{"formula": "β-gallium sesquioxide", "case": "nitrogen substitutional on oxygen complexed with a magnesium substitutional on gallium, charge state +3, 6-fold coordinated Ga site and 3-fold coordinated O site, C1 symmetry", "xc": "HSE06 at r2SCAN's lattice", "mean distance from N to 2 O neighbours (for the defect's N) [Å]": 1.334}
{"formula": "monoclinic zirconium(IV) oxide", "case": "nitrogen substitutional on oxygen complexed with an aluminum substitutional on zirconium, defect charge +2, O site with CN = 3, C1 point symmetry", "xc": "HSE06 at r2SCAN's lattice", "mean distance from N to 2 O neighbours (for the defect's N) [Å]": 1.418, "mean distance from Al to 3 O neighbours (for the defect's Al) [Å]": 1.867}